compound & symmetry & system & functional & remark & result \\
\hline
HfZrO4 & Pc & Ga on Hf's site next to a vacancy of O, on the O site with 2 Hf + 1 Zr neighbours at a mean 2.11 Å, net spin 1 μB at charge +2 and 0 μB at charge +1 & DFT-r2SCAN & one charge would lose its carrier to a band; such values missed their lab check & effective phonon frequency ħΩ for charge state +2 in the +2/+1 configuration coordinate diagram 24 meV; relaxation energy in charge state +1, from the equilibrium geometry of charge state +2 1.17 eV; S$_{HR}$ in charge state +1, from the geometry of charge state +2 32; effective phonon frequency ħΩ for charge state +1 in the +2/+1 configuration coordinate diagram 31 meV; spectral width of the emission at T = 0 K (e⁻ capture, initial q = +2) 0.54 eV \\
amorphous In-Ga-Zn oxide (In:Ga:Zn = 2:1:3) & - & Ga atom (bonded to 4 O; 3.83 Å from the defect) at interstitial H (charge +1; as a hydroxyl; nearest metals Zn at 2.3 Å, Ga at 2.5 Å, Ga at 2.6 Å, In at 2.6 Å and In at 2.9 Å) & HSE06 on r2SCAN geometries & such values missed their lab check; a learned potential made the glass & ⁷¹Ga quadrupole coupling C_Q (eQV_zz/h) -23.0 MHz \\
hydroxylated monoclinic HfO$_2$($\bar{1}$11) with terminal and bridging OH densities of 2.3 and 2.3 nm⁻² respectively & - & band of the O-H stretch of OH bonded to Hf (one mode per cell) at the reacting site before the step O-H* + SiCl4 → O-SiCl3* + HCl, 1.3 nm² cell & r2SCAN+rVV10 & such values missed their lab check in r2SCAN+rVV10 & harmonic vibrational frequency 3809 cm⁻¹; Morse-estimated fundamental ν$_{01}$ 3623 cm⁻¹; ν̃_harm with H replaced by ²H 2772 cm⁻¹ \\
hexagonal La2O3 & P-3m1 & N on O's site next to Si on La's site, in its lowest form at each charge & DD-r2SCAN & not checked against measurements & lowest principal elastic dipole moment at charge 0 (positive sign: defect expands the lattice) -10.9 eV; middle principal value of the elastic dipole tensor P$_{ij}$ at q = 0 (positive = expands the crystal) -10.1 eV; highest principal component of the elastic dipole tensor, P$_{max}$ (charge state 0, positive for expansion of the host) 2.3 eV \\
4H-silicon carbide & P6$_3$mc & (N$_\text{i}$–Ti$_\text{Si}$) defect complex, 4H polytype, charge 0, spin 1/2, on the quasi-cubic site of Si, about Cs symmetry, nucleus: Si with 1 N at 1.67 Å and 3 C at 1.85 to 1.86 Å, 1.67 Å from the atom with the most spin & DFT-HSE06 & the isotropic part lacks core polarization & ²⁹Si Fermi contact term 21.5 MHz; anisotropic ²⁹Si hyperfine constant b (A∥ = a + 2b) 0.25 MHz \\
non-crystalline Ga-Zn oxide of metal composition Ga:Zn = 1:5 & - & Zn atom (bonded to 3 O; to 4 O without the defect; 1.51 Å from the defect) at an O vacancy (charge 0; the missing O was bonded to 4 Zn; nearest metals Zn at 1.5 Å, Zn at 1.8 Å, Zn at 1.9 Å, Zn at 2.5 Å and Zn at 3.3 Å) & DFT-r2SCAN & not checked against measurements; a learned potential made the glass; with the core hole its sign may differ & initial-state Zn 1s core-level binding energy shift relative to the Zn average in the defect-free film 0.83 eV; initial-state Zn 1s core-level binding energy shift relative to the same atom in the defect-free structure 1.01 eV \\
In-Ga-Zn oxide (amorphous, 5:1:3 metal atomic ratio) & - & O atom (bonded to 2 In and 1 Zn; 2.90 Å from the defect) at an O vacancy (charge 0; the missing O was bonded to 3 In and 1 Zn; nearest metals Zn at 1.7 Å, In at 2.0 Å, In at 2.2 Å, In at 2.8 Å and Zn at 3.0 Å) & HSE06 on r2SCAN geometries & such values missed their lab check; a learned potential made the glass; it may ionize in a larger cell & ¹⁷O quadrupolar coupling constant C_Q 4.89 MHz \\
vacancy-compensated Sc-doped Pca2₁ ZrO$_2$, Sc on 12.5% of cation sites and vacancies on 3.12% of O sites & - & clamped to the polar phase's (001) plane at +2% biaxial strain, in its own lowest orientation, one quasi-random Zr28Sc4O62 cell & DFT-r2SCAN & not checked against measurements; the polar phase is strongly distorted & energy difference from the polar Pca2_1 film, E − E$_{film}$(Pca2_1) -13.6 meV per formula unit \\
(001)Si/Si$_4$O$_5$N$_2$ structure & - & Si atom (bonded to 2 O at 1.62 to 1.64 Å and 2 N at 1.70 to 1.78 Å; bonded to the added O; 3.5 Å into the amorphous Si4O5N2 from the interface) at an N dangling bond (backed by two Si) with O in place of the N (charge 0; 3.6 Å into the amorphous Si4O5N2 from the interface) in a stack & DFT-HSE06 & one small model of the interface & q_Si (IAO, ground state) 1.65 e \\
ZB gallium arsenide & - & Sb hopping between interstitial positions, path: the lowest for long-range travel, charge +1 & DFT-PBEsol & a rival form or path lies close; the same calculation in r2SCAN missed its lab check & lowest principal value of the elastic dipole difference, saddle point minus orientation-averaged ground state (positive = expansive) -6.6 eV; intermediate principal component of the activation elastic dipole, saddle point minus orientation-averaged ground state (positive if it expands the crystal) -1.5 eV; highest principal value of the activation elastic dipole tensor (saddle point minus orientation-averaged ground state, positive for expansion) 3.6 eV \\
clean Rh(111) surface & - & band of the bend of CH bonded to two C and Co (mixed with the C-C stretch of CH bonded to two C and Co; the highest in wavenumber of 6 such; 2 modes per cell) at the reacting site after the step CoCp(CO)2 → Co(C5H5)(CO)* + CO*, 1.0 nm² cell & rev-vdW-DF2 & such values missed their lab check in r2SCAN+rVV10; the product may have lower forms & harmonic vibrational frequency (intensity-weighted average) 1402 cm⁻¹ \\
clean Al(111) surface & - & band of the Al-O stretch of O bonded to Al and Mo (mixed with the antisymmetric Al-O stretch of O bonded to three Al; one mode per cell) at the reacting site after the step MoO2Cl2 → MoOCl2* + O*, 1.1 nm² cell & r2SCAN+rVV10 & the product may have lower forms & mean bond distance of the stretching bonds 1.786 angstrom; Cartesian spring constant between the bonded atoms along the internuclear axis 12.8 eV/Å²; contribution of the assigned motion to the band 52 % \\